When Ni2Ga2Ge (space group P63/mmc, #194) is calculated with r2SCAN meta-GGA, the net magnetic moment μ is 0.0 μ_B/atom.

When NiMo2O7 (space group P-1, #2) is calculated with r2SCAN+U+rVV10, the volume per atom is 12 Å3/atom.

When IrGa (space group P213, #198) is calculated with r2SCAN meta-GGA, the shear modulus is 83 GPa and the Young's modulus is 222 GPa.

When Si2OCl6 (space group C2/c) is calculated with r2SCAN+rVV10, the volumetric mass density is 1.96 g/cm3, the formation energy ΔE_cp relative to the most competing phases is 19 meV atom⁻¹ and the cohesion energy is 4.00 eV atom⁻¹.